First-principles data

CuZn2AlSe4 [I-42m], vacant Zn site (Va_Zn), at the chemical potential limit most favorable to the defect | r2SCAN with HSE06 band edges (remark: further charges may be stable) | formation energy at the VBM for charge state -1: 1.87 eV | formation energy at the VBM for charge state -2: 2.74 eV
Ag2ZnSiTe4 [I-4], Ag on Zn's site, in the growth that favours it most | r2SCAN+rVV10 with HSE06 band edges | formation energy at the VBM for charge state 0: 0.63 eV | formation energy at the VBM for charge state -1: 0.73 eV
Au3SnP7 [P21/m], Au vacancy, site 2e at 0.07 0.25 0.32, in the growth that favours it most | r2SCAN with HSE06 band edges | formation energy at the VBM for charge state 0: 0.62 eV | formation energy at the VBM for charge state -1: 0.63 eV
Ag2HgSnTe3S [Cm], Te-on-S antisite (Te_S), at the chemical potential limit most favorable to the defect | r2SCAN+rVV10 with HSE06 band edges (remark: Its formation energy is below zero at every Fermi level, so either the crystal takes up this defect in bulk, or a competing phase that would limit it isn't listed) | formation energy at the VBM for charge state 0: -0.11 eV
CaY2O4 [Cmcm], vacant Y site (Va_Y), at the chemical potential limit most favorable to the defect | r2SCAN with HSE06 band edges (remark: further charges may be stable) | formation energy at the VBM for charge state +3: 2.30 eV | formation energy at the VBM for charge state +2: 2.66 eV | formation energy at the VBM for charge state +1: 3.58 eV | formation energy at the VBM for charge state 0: 4.70 eV | formation energy at the VBM for charge state -1: 6.14 eV | formation energy at the VBM for charge state -2: 6.70 eV
CaGe(BO3)2 [R-3], F substituting for O (F_O), at the chemical potential limit most favorable to the defect | r2SCAN with HSE06 band edges | formation energy at the VBM for charge state +1: -2.07 eV | formation energy at the VBM for charge state 0: 2.97 eV | formation energy at the VBM for charge state -1: 7.57 eV
ordered Mg0.25Zn0.75S [P-43m], Al substituting for Zn (Al_Zn), at the chemical potential limit most favorable to the defect | r2SCAN with HSE06 band edges | formation energy at the VBM for charge state +1: -2.21 eV | formation energy at the VBM for charge state 0: 1.31 eV | formation energy at the VBM for charge state -1: 5.08 eV
ordered Ga0.25Al0.75N [Pm], interstitial H atom (H_i), at the chemical potential limit most favorable to the defect | r2SCAN with HSE06 band edges | formation energy at the VBM for charge state +1: -0.14 eV | formation energy at the VBM for charge state 0: 3.61 eV | formation energy at the VBM for charge state -1: 5.93 eV
Y2(CN2)3 [R-3c], interstitial Li, in equilibrium with the phases into which the crystal would decompose | r2SCAN with HSE06 band edges (remark: further charges may be stable) | formation energy at the VBM for charge state +1: -2.51 eV
Sc3In3ZrSe8 [R-3m], N substituting for Se (N_Se), lattice site 18h, frac. coords 0.17 0.83 0.57, in the growth limit where the defect forms most readily | r2SCAN+rVV10 with HSE06 band edges | formation energy at the VBM for charge state 0: 1.20 eV | formation energy at the VBM for charge state -1: 1.20 eV
RbBS3 [P2_1/c], O substituting for S (O_S), 4e site at (0.06, 0.7, 0.87), most favorable growth conditions for the defect | r2SCAN with HSE06 band edges (remark: further charges may be stable) | formation energy at the VBM for charge state +1: 0.19 eV | formation energy at the VBM for charge state 0: 0.68 eV
LiNbO3-type magnesium titanate, Cl substituting for O (Cl_O), at the chemical potential limit most favorable to the defect | r2SCAN with HSE06 band edges (remark: further charges may be stable) | formation energy at the VBM for charge state +1: -1.61 eV | formation energy at the VBM for charge state 0: 2.66 eV